MgSn2HgSe4 [P2/m]; DFT (PBEsol); density of states within about 0.2 eV of the Fermi level: 0.225 states/eV per atom; shear modulus (Hill average): 19.72 GPa; Young's modulus (Hill average): 53.39 GPa; Poisson's ratio (Hill average): 0.354; longitudinal speed of sound in a polycrystal: 3.605 km/s; transverse speed of sound in a polycrystal: 1.714 km/s